Computed values

formula & symmetry & theory & mixing energy relative to Ga4NAs2Sb and Ga4NP2Sb in the I-42m structure [meV atom⁻¹] \\
\hline
Ga4NAsPSb & C2 & PET-MAD-S 1.6 (machine-learned potential) & 1.053 \\